Calculated properties

H₂O₂/HF oxidation of the Ge-H bond in the SiGe cluster model GeH(SiH₃)₂-H, in water (3 further explicit waters, etchant at 1 mol/L, its parts already together, one-step oxidation) was studied in ωB97M-V/SMD//B3LYP-D4 (remark: this method missed its lab check; the change with temperature is unreliable; B3LYP-D4 and ωB97M-V disagree, so the saddle may be misplaced; probably too high, as this functional overestimates saddles with a long O-O bond; ωB97M-V's barriers for Ge and SiGe are far above those from measured etch rates), where its free energy of activation ΔG_act (80 °C, max. rise from reactants or any prior minimum) equals 157.5 kJ mol⁻¹ and its per-bond log10 TST rate (rate in s⁻¹) for 1 M preassociated etchant at T = 80 °C equals -10.4.
Within HSE06 on r²SCAN geometries, hexagonal OZn [#186] (wurtzite structure, in uniaxial strain normal to (10-10), lateral lattice held) (remark: on a coarse k-mesh that may miss the band edges) is found to have an E_g at the highest stress reached with r2SCAN of 1.89 eV.
The reaction N (adatom) + P (top layer) → N (top layer) + P (adatom) (incorporation of an adatom) on GaP(110) clean surface (1.25 nm² cell) was studied in r²SCAN+rVV10 (remark: includes a rearrangement of the surface), where its Bader atomic charge of N in the outermost layer equals -1.55 e.
Within DFT (PBEsol), the band of the umbrella of CH3 bonded to C (3 modes per cell) at the reacting site after the step O-HfCl3* + tBuOH → O-HfCl2(OtBu)* + HCl (earlier: HfCl4 binds at O-H and loses Cl as HCl) on low-cristobalite SiO₂(101) (single-silanol coverage: 4.9 nm⁻²) (1.6 nm² cell) (remark: such values missed their lab check in r2SCAN+rVV10; the product may have lower forms) is found to have a mean harmonic wavenumber weighted by IR intensity of 1331 cm-1.
Within RPBE, a H adatom on Re(0001) (remark: not checked against measurements) is found to have an atomic adsorption energy with respect to the isolated atom (negative means binding) of -2.933 eV.
Within r²SCAN+rVV10, a free-standing (001) film of 6 cation layers cut from monoclinic (P21/c) Hf0.5Zr0.5O2 (Hf and Zr in alternate planes, 2×1 cell, bare, doped with 2 Sm for Hf and 1 O vacancy per 53 Å² cell, dopants in the second cation layer at the face with the lower vacuum level before doping) (remark: not checked against measurements) is found to have a ΔE_sol for host + bixbyite Sm₂O₃ → Sm-doped host + monoclinic HfO₂ of 0.503 eV per Sm and a doping-induced change in the work function difference between faces (initially higher vacuum-level face minus initially lower) of 0.69 eV.
O diffusion along the Σ9 (221)[1-10] symmetric tilt grain boundary in fcc Ir was studied in r2SCAN meta-GGA (remark: this method missed its lab check), where its solute segregation energy from the preferred site in bulk iridium (negative for binding) equals -0.85 eV.
tetragonal (P42/nmc) HfO2 with Ca on 6.25% of the cation sites and W on 6.25% of the cation sites (stress-free, one quasi-random Hf28Ca2W2O64 cell) was studied in r²SCAN+rVV10 (remark: not checked against measurements; the tetragonal cell is distorted, and is tetragonal only on average), where its bulk modulus (Voigt–Reuss–Hill average) equals 145 GPa and its Hill-averaged shear modulus equals 40 GPa.
An Al substitutional on Si (AlSi) in tetragonal O₄SiZr [#141] (charge +1, spin 1, about C2 symmetry, nucleus: Zr with 8 O at 2.06 to 2.30 Å, 2.22 Å from the atom with the most spin, mean of 2 alike) was studied in PBEsol on HSE06 geometries (remark: a lower, rearranged state exists; not a gapped ground state in this method; the sign means little, as η is near 1), where its e²qQ/h (⁹¹Zr) equals -20.0 MHz.
Within HSE06 on r²SCAN geometries, an O atom (neighbours Ga at 1.89 Å (which has 3 O), In at 2.06 Å (4 O), In at 2.21 Å (6 O); 2.41 Å from the defect) at an O vacancy holding one H (charge 0; as H on metal; the missing O was bonded to 2 In and 1 Ga; nearest metals Ga at 1.9 Å, In at 2.3 Å, Zn at 2.7 Å, In at 2.7 Å and In at 3.6 Å) in a-InGaZnO₄ model prepared by cooling at 270 K/ps (remark: a learned potential made the glass; it may ionize in a larger cell; this form is never the stable one in HSE06) is found to have a s-orbital spin population in the atom's PAW sphere of 0.009 electrons and a p contribution to the atom's net spin in its projector augmented-wave (PAW) sphere of 0.054 electrons.
Within LC-ωPBE-D3(BJ)/SMD//B3LYP-D4, Si-Si oxidation in SiHF₂-SiH₃ (Si cluster model) by aqueous H₂O₂ + NH₃ (3 further explicit waters, etchant at 1 mol/L, its parts already together, an alternative to the lowest path found, multistep oxidation) (remark: this method missed its lab check) is found to have a free energy of activation ΔG_act (25 °C, max. rise from reactants or any prior minimum) of 49.0 kJ mol⁻¹.
A Mn substitutional on Ti (MnTi) in rutile (O₂Ti) (charge -1, spin 2, about D2h symmetry, nucleus: Mn with 6 O at 1.94 to 2.09 Å, part of the defect and with the most spin) was studied in PBEsol on HSE06 geometries (remark: not checked against measurements), where its ⁵⁵Mn quadrupole coupling constant C_Q equals -30.9 MHz.
Within r2SCAN meta-GGA, an In atom (bonded to 5 O; 3.64 Å from the defect) at interstitial H (charge +1; as a hydroxyl; nearest metals Ga at 2.2 Å, In at 2.6 Å, In at 2.6 Å, In at 2.7 Å and In at 2.7 Å) in amorphous oxide of In and Ga in the atomic ratio 3:1 (remark: not checked against measurements; a learned potential made the glass; without the cell's charged background, about 0.2 eV higher per unit of positive charge; with the core hole its sign may differ) is found to have an initial-state In 1s core-level binding energy shift relative to the In average in the defect-free film of 0.09 eV and an In 1s binding energy shift in the initial-state approximation, relative to the same atom without the defect of 0.11 eV.
Within r2SCAN meta-GGA, an O vacancy with added H and OH near the interface of SiO2 on the polar faces of 4H-SiC (0.7 Å into the amorphous SiO2 from interface 2, the C face, (000-1), of 4H-SiC against SiO2) (remark: one site in one model; shallow levels aren't counted; a lower structure may be missing; its depth differs with its charge) is found to have a lowest-energy charge state throughout the 4H-SiC gap of 0.00 e.
A Ga atom (bonded to 4 O; 3.23 Å from the defect) at an O vacancy holding one H (charge -1; as H on metal; the missing O was bonded to 2 In and 2 Zn; nearest metals Zn at 1.7 Å, Zn at 1.9 Å, In at 2.4 Å, Zn at 2.5 Å and Ga at 3.2 Å) in amorphous In-Ga-Zn oxide (In:Ga:Zn = 3:1:1) was studied in r2SCAN meta-GGA (remark: such values missed their lab check; a learned potential made the glass; it may ionize in a larger cell; metals trap two of the electrons, and in HSE06 such forms are almost never as stable as charge +1; includes a lasting rearrangement of the glass), where its C_Q (e²qQ/h) of ⁷¹Ga equals 16.6 MHz and its η (EFG) equals 0.33.
Within HSE06 on r²SCAN+rVV10 geometries, rock salt GaN with Be on 16.7% of the cation sites and Hf on 16.7% of the cation sites (stress-free, one quasi-random Ga32Be8Hf8N48 cell) (remark: this method missed its lab check) is found to have a calculated E_g (counting any defect levels) of 3.2 eV.
The Ta–C complex (TaHf–CO) in orthorhombic HfO₂ [#29] (in its lowest form at each charge) was studied in DD-r²SCAN (remark: its two charges lie on unlike sites or axes; not checked against measurements), where its (−/3−) CTL above the VBM equals 5.85 eV, its pressure coefficient of the energy separation from the VBM up to the (-1/-3) level equals 23 meV/GPa and its ∂(E_CBM − ε(-1/-3))/∂P equals -12 meV/GPa.
Within r²SCAN+rVV10, a surface Cu atom (bonded to 9 Cu, and to S of the adsorbate; 0.1 Å above the adsorbate-free surface's top heavy atom) beside intact adsorbed HexSH on uncovered (111) face of copper (coverage 0.67 per nm²) is found to have a length of the shortest copper–copper bond of 2.54 Å, a d_max(Cu–Cu) of 2.59 Å and a Cu–S(ads) bond length of 2.31 Å.
The Si–Ga complex (SiZr–GaZr) in baddeleyite (O₂Zr) (charge 0, spin 1/2, about C1 symmetry, nucleus: Si with 4 O at 1.64 to 1.66 Å, part of the defect, 2.88 Å from the atom with the most spin) was studied in DD-PBE0 on HSE06 geometries (remark: a lower, rearranged state exists), where its Voronoi atomic spin population ρ equals -0.005 electrons.
interstitial O in amorphous In-Ga-Zn oxide (In:Ga:Zn = 1:1:4) (mean over sites) was studied in HISS + transition-state theory with r²SCAN prefactors (remark: a learned potential made the glass; not checked against measurements; it may sooner change its charge at some sites; a lower hop is often missed), where its log10 Γ for the lowest-barrier hop of the extra oxide ion, Γ in s⁻¹, q = -2, 100 °C equals 3.2, its log10 Γ for the lowest-barrier hop of the extra oxide ion, Γ in s⁻¹, q = -2, 250 °C equals 6.0 and its log10 Γ for the lowest-barrier hop of the extra oxide ion, Γ in s⁻¹, q = -2, 400 °C equals 7.5.
Mg substituting for Al at the coincidence interface of Al-terminated θ-CuAl2(001) with two sheets of graphene (one solute atom per 1.08 nm², matched at 3:20 surface cells, rotated by 15°, graphene strained by 3.5% and -0.4%) was studied in r²SCAN+rVV10 (remark: the same calculation in r2SCAN missed its lab check; an idealized interface, with no sites tried inside the graphene), where its change in ideal cleavage energy per impurity atom with the impurity staying on graphene (Rice–Wang, negative if weakening) equals 2.76 eV and its change in the work of separation per unit interface area, solute segregated to the graphene fracture surface equals 0.41 J m-2.
Within r²SCAN + harmonic transition-state theory, interstitial N (Nᵢ) diffusion in hexagonal Os [#194] (in the slowest direction, within the (001) plane) (remark: this method missed its lab check on diffusivities; reaching this path from the most stable site may cost more) is found to have a log₁₀ D (D in m²/s) at 100 °C of -29.0, a log₁₀ D (D in m²/s) at 400 °C of -18.8, a log₁₀ D (D in m²/s) at 800 °C of -14.1, an apparent activation energy of the diffusion coefficient at 400 °C of 1.70 eV and a log10 of the diffusion pre-exponential factor D_0 (m²/s) at 400 °C of -6.1.
the reaction Al(CH₃CH(CH₂)CH₃)3* → Al(CH₃CH(CH₂)CH₃)2* + CH₃CH(CH₂)CH₃* on Al/Ni-terminated NiAl(110) precovered with 6.1 Cl per nm² (1.64 nm² cell) was studied in harmonic transition-state theory on rev-vdW-DF2 (remark: this method missed its lab check on clean surfaces' barriers; the saddle has no imaginary mode on a rigid slab; the layer rearranges into a higher form than its reference, and a lower one may exist; the search may have missed a lower arrangement of the layer; the saddle is mainly another motion than the bond's breaking; may be too fast, as any rise to the separated fragments isn't counted), where its log10 of the unblocked reaction probability per gas-surface encounter at 300 °C (no blocking by the layer) equals -2.0.
Cl substituting for Al at the coincidence interface of IrAl(110) with O-terminated α-quartz SiO2(0001) (one solute atom per 1.27 nm², matched at 10:6 surface cells, rotated by 0°, SiO2 strained by 1.4% and -0.6%) was studied in RPBE (remark: the same calculation in r2SCAN missed its lab check; an idealized interface, with no sites tried inside the SiO2; the partner has distorted; a lower, rearranged form isn't counted; the conductor would break within itself first; the fracture surfaces are metastable; the bare oxygen-rich face may have a lower form), where its ΔW_sep per solute atom (Rice-Wang), solute on the IrAl fracture surface, negative for embrittlement equals -3.25 eV.
Within r2SCAN meta-GGA, (50-52)/(50-52) symmetric tilt interface with common [1-210] axis between two grains of hcp Ru (remark: this method missed its lab check) is found to have a specific grain boundary energy of 1.684 J m-2.
CH₃OH on the Si/Ti-terminated C54 TiSi₂(131) surface (a < b < c setting) was studied in detailed balance with unit sticking on optB88-vdW//rev-vdW-DF2 (remark: the same calculation in rev-vdW-DF2 missed its lab check on binding energies), where its log10 k_des(200 °C) in s⁻¹ equals 2.3, its log10 k_des(300 °C) in s⁻¹ equals 4.6 and its log10 k_des(400 °C) in s⁻¹ equals 6.2.
Within r²SCAN ΔSCF on r²SCAN+rVV10 geometries, a surface O atom (bonded to 2 H and Ta; donating an H bond to O; 2.1 Å below the adsorbate-free surface's top heavy atom) beside reacted acetic acid (split into C2H3O2 (on Ta) and H (on O)) on amorphous Ta2O5 with 4.7 OH per nm² (coverage 0.79 per nm²) (remark: its lab check passed, but had no case like this; one small patch, and a learned potential made the glass; the surface is metastable, as it has a lower form; other products may be lower) is found to have a BE(O 1s) relative to E_vac of the surface prior to adsorption (single-line experimental calibration) of 538.08 eV, an O 1s CLS relative to the substrate component of 2.84 eV, an initial-state term of ΔE_B(O 1s) relative to the substrate line of 0.97 eV and a final-state contribution to the O 1s core-level shift relative to the substrate peak of 1.87 eV.
The reaction O-H* + O-Y(MeCp)2* → (O)2Y(MeCp)* + MeCpH (later ligand exchange; following O-H* + Y(MeCp)3 → O-Y(MeCp)2* + MeCpH; the grafted Y is bonded to one O and one OH of the surface) on hydroxylated bixbyite Y₂O₃(111) facet with bridging OH groups at a density of 3.1 per square nanometre (1.94 nm² cell) was studied in HSE06-D3(BJ)//r²SCAN+rVV10 (remark: not checked against measurements), where its desorption energy of the gas-phase product equals 0.18 eV.
NF₃/(2×1)-O/W(110) with half a monolayer of threefold-site O (coverage 0.88 per nm², reacted: split into N (on W) and 3 × F (on W), 3 F-N bonds opened) was studied in vdW-DF2 (remark: not checked against measurements; other products may be lower), where its reactive adsorption energy from the gas (negative if exothermic) equals -9.88 eV.
Within DD-PBE0 on HSE06 geometries, the La–C complex (LaAl–CO) in alpha-Al₂O₃ [#167] (charge +1, spin 1/2, about C1 symmetry, nucleus: Al with 5 O at 1.83 to 1.98 Å and 1 C at 2.26 Å, 2.26 Å from the atom with the most spin) (remark: this charge is never the stable one; the isotropic part lacks core polarization) is found to have an isotropic hyperfine parameter a for ²⁷Al of 67.5 MHz and a ²⁷Al dipolar hyperfine coupling b (A_∥ = a_iso + 2b) of 8.20 MHz.
Within HSE06 on r²SCAN geometries, an interstitial Ir in phosphosilicate glass, one P to every eight Si (charge +2, Fermi level at mid-gap, mean over cells' lowest sites) (remark: not checked against measurements; the glass is a bond-switching model) is found to have an E_sol (ref. free Ir atom) of -0.43 eV.
Within r2SCAN meta-GGA, an extra Rh atom in amorphous SiOₓ with x = 1.75 (charge +1, mean over cells) (remark: not checked against measurements; the glass is a bond-switching model; an electronic state is unsure) is found to have a barrier to diffuse 10 Å from its lowest-energy site of 2.99 eV.